Computed values

| Crystal | Symmetry | System | Theory | Result |
|---|---|---|---|---|
| NiTa$_2$V$_3$ | R-3m | Mo$_\text{Ta}$ defect, 1 of 8 replaced | optB88-vdW | density of states within about 0.4 eV of the Fermi energy 1.154 states/eV per atom |
| MoSTe | - | Sb$_\text{Mo}$ defect (8-fold site) in a sheet, 1 of 12 replaced | PBEsol | ΔE$_{sub}$ 4.56 eV |